With PBEsol+DMFT, we obtain for tetragonal Co8Au (I4/mmm) a largest lasting moment of a d shell in the paramagnet of 0.882 μB, a largest instantaneous moment of a d shell of 1.644 μB and a mass enhancement of the quasiparticles of 2.370.
With DFT-PBEsol, we obtain for triclinic MgLa2FeSe5S (P1) a calculated band gap of 0.00 eV.
With DFT-r2SCAN, we obtain for a neutral Te vacancy in Y2BiTe (R-3m) (28-atom cell) a mean outward shift of the defect site's first shell of neighbours of -0.050 Å and a largest shift of a host atom of 0.056 Å.
Calculations on orthorhombic ordered Ba0.5Ca0.5Pb2 (Pnma) with HISS yield a density of states within about 0.4 eV of the Fermi level of 0.379 states/eV per atom.
With DFT-HSE06, we obtain for a tellurium-on-antimony substitution (site 1 of 3) in tetragonal ordered Ga0.8Al0.2Sb (I-4m2) (site fraction 1/15) (remark: doubtful: it includes the strain energy of another functional's geometry) a substitution energy of 0.64 eV.
With DFT-PBEsol, we obtain for Pb substituting for Ga in Sr4GaSi3 (Pmm2) (1 in 4) a substitution energy of 0.09 eV.
Calculations on a neutral gallium antisite on the antimony site (next to 2 Al and 2 Ga) in orthorhombic Ga5Al2As3Sb4 (Imm2) (28-site supercell, all Δμ = 0 relative to the elemental phases) with r2SCAN-L (remark: doubtful: it includes the strain energy of another functional's geometry) yield a defect formation energy of 1.45 eV.
Calculations on a phosphorus-on-selenium substitution in monoclinic Cs2Cd2OSe2 (C2/m) (site fraction 1/8) with r2SCAN+rVV10 yield a net spin moment of the cell of 1 μB and a largest spin moment on one atom of 0.434 μB.
With DFT (LDA), we obtain for the (311) surface plane of Ag (elemental silver) (9.8 Å thick) a work function of 4.64 eV. Experimentally, Ag (Fm-3m) has a work function of 4.3 eV (approximate).
With r2SCAN+rVV10, we obtain for a silicon-on-gallium substitution in trigonal In5GaSe3S3 (P3m1) (site fraction 1/4) (remark: doubtful: the moment doesn't fit the electron count, so bands are partly filled on this k-mesh) a calculated widest gap near the Fermi level of 0.579 eV and a calculated gap between filled and empty levels of 0.000 eV.
Calculations on Eu substituting for K in KNbO3 (P4mm) (25% Eu) with DD-RSH-CAM (remark: doubtful) yield a calculated widest gap near the Fermi level of 2.042 eV, a calculated gap between filled and empty levels of 0.000 eV, a net spin moment of the cell of 6.75 μB and a largest spin moment on one atom of 6.795 μB.
Calculations on the (110) surface of NiSi (Pmmn) (8.8 Å film) with WC yield a work function of 4.83 eV. When NiSi (Pnma) is measured, the work function is 4.84 eV.
With DFT-r2SCAN, we obtain for a neutral Sn vacancy in Sc3SnO (Pm-3m) (35-atom cell) a density of states within about 0.4 eV of the Fermi level of 0.817 states/eV per atom.
Calculations on a neutral Pd-on-Sc antisite (site 1 of 3) in Sc5PdNi4 (P4/mmm) (40-atom cell, from the pure elements) with DFT-r2SCAN yield a defect formation energy of 0.52 eV.
Calculations on pyrite-type SnO2 (Pa-3) with DFT-r2SCAN yield a lattice constant a of 5.109 Å, a density of 7.506 g/cm³, a mean distance to the nearest neighbour of 2.087 Å and a mean distance from O to its 3 nearest neighbours of 2.087 Å. As measured, SnO2 (cassiterite, P42/mnm) has a density of 7 g/cm³ (synthetic).
With DFT-r2SCAN, we obtain for Co4Zn (I4/m) a lattice constant a of 5.624 Å, a lattice constant c of 3.557 Å, a density of 8.887 g/cm³, a mean distance to the nearest neighbour of 2.473 Å and a shortest distance between two atoms of 2.462 Å.